Calculated properties

According to SevenNet-0 (machine-learned potential), a two-dimensional structure of ZrPt₂Se₂S₄ has an energy of mixing from Zr3Se2S4 and Pt3Se2S4 as such sheets of 33.71 meV/atom.
At the SevenNet-0 (machine-learned potential) level, a two-dimensional structure of Zr₂PtSe₂S₄ shows an energy of mixing from Zr3Se2S4 and Pt3Se2S4 as such sheets of 74.55 meV/atom.